We ran r2SCAN+rVV10 on the reaction GeH4(g) → GeH3* + H* (dissociative adsorption; GeH3 goes to the Ga atom and H to the Sb atom) at two bonded surface atoms (bare Ga and bare Sb) on clean GaSb(110) (1.58 nm² cell) and found that its length of the new Ge-Ga bond in the product is 2.43 Å and its length of the new H-Sb bond in the product is 1.78 Å.